formula	system	theory	remark	shortest axis of the pseudocubic unit cell [Å]	middle pseudocubic lattice parameter [Å]	longest pseudocubic lattice constant [Å]
P42/nmc Hf0.5Zr0.5O2 containing 12.5 cation% Gd, 6.25 cation% Ce and compensating vacancies on 3.12% of O sites	fully relaxed, single Hf13Zr13Gd4Ce2O62 SQS	DFT-PBEsol	not checked against measurements; the tetragonal cell is distorted, and is tetragonal only on average; nearer to cubic than to tetragonal	5.135	5.147	5.151
t-phase Hf0.5Zr0.5O2 (P42/nmc) with 12.5% Ga (cation-site basis) and 3.12% compensating O vacancies (O-site basis)	Hf14Zr14Ga4O62 SQS supercell, one configuration, matched to the polar phase's (001) plane at 0% biaxial strain, own lowest-energy orientation	DFT (LDA)	not checked against measurements; the tetragonal cell is distorted, and is tetragonal only on average	4.975	5.005	5.192
Sr-doped monoclinic ZrO2 (P21/c) with Sr on 3.12% of cation sites and charge-compensating vacancies on 1.56% of O sites	Zr31SrO63 SQS supercell, one configuration, matched to the polar phase's (001) plane at 0% biaxial strain, own lowest-energy orientation	DFT-PBEsol	not checked against measurements	5.056	5.267	5.298
ZrO2, antipolar o-phase (Pbca), Ge on 3.12% of cation sites, 1.56% of O sites vacant and uncompensated	fully relaxed, single Zr31GeO63 SQS	DFT (r2SCAN)	not checked against measurements	5.041	5.112	5.278